{"compound": "monoclinic SrCuCoF₆", "space_group": "C2", "method": "r2SCAN+U", "average QTAIM atomic volume of Sr [Å^3]": 17.7, "average QTAIM atomic volume of Cu [Å^3]": 9.0, "average QTAIM atomic volume of Co [Å^3]": 9.2, "average QTAIM atomic volume of F [Å^3]": 15.3}
{"compound": "hexagonal MgAg₆Ga₄", "space_group": "P6̄m2", "method": "r²SCAN", "average QTAIM atomic volume of Mg [Å^3]": 6.6, "average QTAIM atomic volume of Ag [Å^3]": 19.5, "average QTAIM atomic volume of Ga [Å^3]": 17.5}
{"compound": "orthorhombic LaAgAl", "space_group": "Imm2", "method": "r²SCAN", "average QTAIM atomic volume of La [Å^3]": 24.1, "average QTAIM atomic volume of Ag [Å^3]": 27.8, "average QTAIM atomic volume of Al [Å^3]": 20.8}
{"compound": "tetragonal YNi₂Si₃", "space_group": "I4/mmm", "method": "r²SCAN", "average QTAIM atomic volume of Y [Å^3]": 14.0, "average QTAIM atomic volume of Ni [Å^3]": 14.5, "average QTAIM atomic volume of Si [Å^3]": 15.7}
{"compound": "CuAl3", "space_group": "Pnma", "method": "r²SCAN", "average QTAIM atomic volume of Cu [Å^3]": 25.8, "average QTAIM atomic volume of Al [Å^3]": 11.6}
{"compound": "hexagonal CsRbNaBi", "space_group": "P6₃mc", "method": "r2SCAN+rVV10", "average QTAIM atomic volume of Cs [Å^3]": 45.3, "average QTAIM atomic volume of Rb [Å^3]": 34.3, "average QTAIM atomic volume of Na [Å^3]": 15.1, "average QTAIM atomic volume of Bi [Å^3]": 80.7}
{"compound": "monoclinic Eu₁₁Zn₆As₁₂", "space_group": "C2/m", "method": "r2SCAN+rVV10", "average QTAIM atomic volume of Eu [Å^3]": 20.4, "average QTAIM atomic volume of Zn [Å^3]": 16.0, "average QTAIM atomic volume of As [Å^3]": 31.0}
{"compound": "tetragonal SrCa₂SnN", "space_group": "P4/mmm", "method": "r2SCAN+rVV10", "average QTAIM atomic volume of Sr [Å^3]": 19.4, "average QTAIM atomic volume of Ca [Å^3]": 15.1, "average QTAIM atomic volume of Sn [Å^3]": 54.2, "average QTAIM atomic volume of N [Å^3]": 20.6}
{"compound": "cubic MgMnCu₄", "space_group": "F4̄3m", "method": "r²SCAN", "average QTAIM atomic volume of Mg [Å^3]": 5.8, "average QTAIM atomic volume of Mn [Å^3]": 14.9, "average QTAIM atomic volume of Cu [Å^3]": 15.1}
{"compound": "Ca3Ni7C2", "space_group": "R-3m", "method": "r²SCAN", "average QTAIM atomic volume of Ca [Å^3]": 12.6, "average QTAIM atomic volume of Ni [Å^3]": 14.5, "average QTAIM atomic volume of C [Å^3]": 8.7}
{"compound": "rhombohedral Sr₄Pd₂Pt", "space_group": "R3̄m", "method": "r²SCAN", "average QTAIM atomic volume of Sr [Å^3]": 21.5, "average QTAIM atomic volume of Pd [Å^3]": 42.1, "average QTAIM atomic volume of Pt [Å^3]": 34.0}
{"compound": "tetragonal Pt₇InAs₂", "space_group": "I4/mmm", "method": "r²SCAN", "average QTAIM atomic volume of Pt [Å^3]": 18.2, "average QTAIM atomic volume of In [Å^3]": 12.7, "average QTAIM atomic volume of As [Å^3]": 13.1}